When an O atom (bonded to 2 In, 1 Ga and 1 Zn; 2.88 Å from the defect) at interstitial H (charge -1; as H on metal; nearest metals Ga at 1.5 Å, Zn at 2.3 Å, Ga at 2.5 Å, Ga at 2.9 Å and Zn at 3.0 Å) in amorphous InGaZnO4 is calculated with HSE06 on r²SCAN geometries (remark: such values missed their lab check; a learned potential made the glass; the structure isn't a minimum in HSE06; usually not the lowest form at this charge), the quadrupole coupling C_Q of ¹⁷O is 3.06 MHz.